[hybrid DFT (HSE06)] TaGaOCl4, Br substituting for Cl in a sheet, 1 in 16: CBM depth below vacuum = 4.72 eV
[DFT (r2SCAN)] BaCu2Se2(11-20) surface [P-3m1, No. 164], film thickness 4.2 Å: CBM depth below vacuum = 1.90 eV
[DFT (r2SCAN)] Ga3N2P(11-20) surface [P3m1, No. 156], film thickness 6.8 Å: CBM depth below vacuum = 4.14 eV
[DFT (r2SCAN)] ordered Cs0.5Na2.5Bi(11-20) surface [P3m1, No. 156], film thickness 8.2 Å: CBM depth below vacuum = 2.91 eV
[DFT (r2SCAN)] La2AgP2O(110) surface [C2/m, No. 12], film thickness 8.0 Å: CBM depth below vacuum = 2.34 eV
[DFT (r2SCAN)] LiSeAsS(010) surface [Cm, No. 8], film thickness 7.9 Å: CBM depth below vacuum = 4.41 eV
[HISS+SOC] MgBeZnTe3(11-20) surface [P3m1, No. 156], film thickness 4.2 Å: CBM depth below vacuum = 3.16 eV
[rVV10] ZrSnS4 [C2/m, No. 12], nanosheet, 1 layer thick: CBM depth below vacuum = 5.49 eV
[DFT (LDA)] SrAl2Ge2O8(11-20) surface [P-3, No. 147], film thickness 8.0 Å: CBM depth below vacuum = 4.05 eV
[DFT (LDA)] ordered GeSe0.5Te0.5 [Pmc21, No. 26], nanosheet, 3 ML (remark: doubtful: the cells may differ in a second way, such as a distortion that only some of them made, so their differences needn't come from the stated change): CBM depth below vacuum = 4.27 eV
[DFT (PBEsol)] CdGeN2(110) surface [I-42d, No. 122], film thickness 5.2 Å: CBM depth below vacuum = 4.53 eV
[HLE16] HfO2 [Pca21], (110) surface, 3.6 Å film: CBM depth below vacuum = 3.65 eV [lab value: HfO2 (phase not stated): electron affinity = 2.7 eV]
[hybrid DFT (HSE06)] Cs4PtO4 [C2/m], (010) surface, 9.9 Å film: CBM depth below vacuum = 3.77 eV
[HISS] ordered InP0.4As0.6(100) surface [I-4m2, No. 119], film thickness 4.2 Å: CBM depth below vacuum = 3.32 eV
[TASK] Cs2ThCl6(111) surface [Fm-3m, No. 225], film thickness 18.5 Å: CBM depth below vacuum = 1.65 eV
[DFT (PBEsol)] ordered Mg0.4Zn0.6S(100) surface [I-4m2, No. 119], film thickness 7.7 Å: CBM depth below vacuum = 3.56 eV